Simulation summary

crystal, symmetry, case, method, remark, result, experiment
AuAlO2, I-42d, -, rev-vdW-DF2, -, DOS within ~0.2 eV of EF 0.451 states/eV per atom, -
MgIr2Si2, Pmmn, -, MS1, -, DOS within ~0.2 eV of EF 0.287 states/eV per atom, -
VS3, Cmcm, in the NbS3 lattice, vdW-DF-C09, -, DOS within ~0.2 eV of EF 0.565 states/eV per atom; spin polarization near EF 70.66 %; maximum spin magnetic moment on a single atom 1.018 μ_B, -
Hf4Zn2Sn5, P2/m, -, DFT (r2SCAN), -, atomic volume 21.1 Å3/atom, -
In4PbGe3Te4, Pm, +2.25% biaxial strain parallel to (001), r2SCAN+rVV10, doubtful, strain energy Es 7.436 meV atom⁻¹, -
Tl2Se, P-3m1, in the In2Se lattice, r2SCAN+rVV10, -, DOS within ~0.2 eV of EF 0.171 states/eV per atom, -
LaLuAl2O6, P4/mmm, at 12 GPa, TPSS, -, electron effective mass 0.45 m_e, -
CO2, R-3m, P = 1.5 GPa, HSE06+D3, -, photon energy at which the absorption coefficient reaches 10 μm⁻¹ 9.878 eV; 589 nm reflectivity 3.941 %; real part of the complex refractive index at 589 nm 1.495; extinction coefficient k at 589 nm 0.000; real part of the complex refractive index at 193 nm 1.622; extinction coefficient k at 193 nm 0.000, "CO2 (cubic) at ambient pressure: refractive index 1.4 (at 589 nm, solid CO2)"
chalcopyrite MgSiN2, I-42d, "+2.4% biaxial strain in the (001) plane, other dimensions held", DFT (PBEsol), -, "lowest zone-center optical phonon frequency (negative if imaginary) 263.0 cm-1; orientationally averaged electronic relative permittivity εr,∞ 4.578; direction-averaged n(0) 2.140; birefringence (ne − no) 0.076", -
Cu2Ni3Sn2, C2/m, P = 9 GPa, SCAN, -, DOS within ~0.2 eV of EF 0.529 states/eV per atom, -
C10H22, P-1, P = 1 GPa, HSE06+D3, -, computed bandgap 8.23 eV, -
BaHfAs2O8, P-3m1, -, MACE-MPA-0+D3(BJ) (machine-learned potential), -, E_f -2.39 eV/atom, -
CaCoRuGe2, I-4m2, +0.8% axial strain in the [001] direction, MACE-MPA-0 (machine-learned potential), -, strain energy Es 0.297 meV atom⁻¹; σ_uniaxial (tensile > 0) 0.679 GPa, -
Rh6PdCu, C2, -, PET-OMAD-S (machine-learned potential), -, modulus of rigidity (Hill average) 127.5 GPa; Hill-averaged Young's modulus 327.7 GPa; maximum zone-centre phonon frequency ω_max of the modelled cell 245.4 cm-1; energy relative to the C2/m ordering with 50% unlike pairs 0.060 meV atom⁻¹; Poisson's ratio (Hill) 0.285; isotropic aggregate VP 5.888 km s⁻¹, -
CrP2, P-6m2, -, DFT (r2SCAN), -, mass density 4.388 g/cm3; average nearest-neighbor distance 2.212 Å; a-axis length 3.198 Å; length of lattice vector c 4.869 Å; first-shell ⟨d⟩ at the P site 2.175 Å, -
Ti6Ge2Pt, P-62m, -, SCAN, doubtful: it includes the strain energy of another functional's geometry, E_f -0.76 eV/atom, -